Computed values

amorphous HfO2 with 6.7 OH per nm², after adsorbing 6.7 HCl per nm², 1.20 nm² cell
functional: r2SCAN+rVV10
remark: a rebuilt layer, which a real surface needn't reach; one patch of a glass that a learned potential made
number of cleaved back bonds in the supercell: 8

initially bare Si(100), with buckled dimers (p(2×2)), after adsorbing 3.4 Br per nm², 1.18 nm² cell
functional: r2SCAN+rVV10
number of cleaved back bonds in the supercell: 0.0